First-principles data

formula, space group, system, functional, remark, result
WAs2, C2/m, -, rev-vdW-DF2, -, "near-Fermi-level density of states (DOS, window half-width ≈ 0.4 eV) 0.416 states/eV per atom"
AlGa2P3, "Cc, no. 9", "neutral Al vacancy, 48-atom cell", DD-r²SCANH, doubtful, total magnetization of the cell 3 Bohr magnetons
Cr2PdTe4, "I4_1/amd, no. 141", "neutral Cr vacancy, 28-atom cell", r²SCAN, -, "near-Fermi-level density of states (DOS, window half-width ≈ 0.4 eV) 0.529 states/eV per atom; spin polarisation near the Fermi level -4.41 %; total magnetization of the cell 18.94 Bohr magnetons; max. atomic spin moment ms 3.290 Bohr magnetons"
Co8Mo (1 1 0) surface, "I4/mmm, no. 139", 15.8 Å film, EAM (force field), -, surface formation energy 1.91 J m-2
FeIrB, Fdd2, -, MACE-MPA-0 (machine-learned potential), -, ΔEf -0.14 eV/atom
eta-Cu2OTi4, -, "P dopant on an O site, 1 in 4", r²SCAN, -, a-axis length 11.56 angstrom; mean dopant–neighbour distance over the 6 closest atoms 2.321 angstrom; ΔV_atom/V_atom 4.684 %
YGeBi, Cmcm, "neutral Bi vacancy, 30-atom cell", GGA-PBEsol, doubtful, "near-Fermi-level density of states (DOS, window half-width ≈ 0.4 eV) 0.374 states/eV per atom"
AsNi2, "Fm-3m, no. 225", "Pt dopant on a Ni site, 1 in 16", PBEsol+DMFT, -, largest persistent d-electron local moment in the paramagnet 0.123 Bohr magnetons; maximum instantaneous local moment of a d shell 1.004 Bohr magnetons
CaInPd, "P31m, no. 157", "neutral H interstitial defect, 27-atom cell", DFT-LDA, -, "near-Fermi-level density of states (DOS, window half-width ≈ 0.4 eV) 0.517 states/eV per atom"
ordered In0.2Al0.8P (1 0 0) surface, "I-4, no. 82", 17.5 Å film, rMS-RPBEl, -, electron affinity (EA) 4.04 eV
CuHfIrSc (1 1 0) surface, "F-43m, no. 216", 6.8 Å film, vdW-DF-cx, doubtful: it includes the strain energy of another functional's geometry, surface formation energy 1.98 J m-2
Ga6RhY2, "P-3, no. 147", "neutral N interstitial defect, 27-atom cell", HSEsol, -, "near-Fermi-level density of states (DOS, window half-width ≈ 0.4 eV) 0.336 states/eV per atom"